Within ωB97X-D3(BJ), gaseous GeMe3(OCH2CF3)⁺ (doublet, cation of: trimethyl(2,2,2-trifluoroethoxy)germane) is found to have a maximum Hirshfeld spin population on a single CH3 ligand of 0.65 and a Hirshfeld spin population on the 2,2,2-trifluoroethoxo ligand of 0.10.

gaseous AlMe3(PH3)⁺ (doublet, cation of: trimethyl(phosphine)aluminium) was studied in ωB97X-D3(BJ), where its maximum Hirshfeld spin population on a single CH3 ligand equals 0.76 and its Hirshfeld ρ_spin(PH₃) equals 0.01.

Within ωB97X-D3(BJ), gaseous AlMe2(OEt)⁺ (doublet, cation of: ethoxodimethylaluminium) is found to have a maximum Hirshfeld spin population on a single CH3 ligand of 0.68 and an ethoxy group spin population (Hirshfeld) of 0.06.

gaseous GaMe2F⁺ (doublet, cation of: fluorodimethylgallium) was studied in ωB97X-D3(BJ), where its maximum Hirshfeld spin population on a single CH3 ligand equals 0.69 and its Hirshfeld spin population ρ_spin(F) equals 0.04.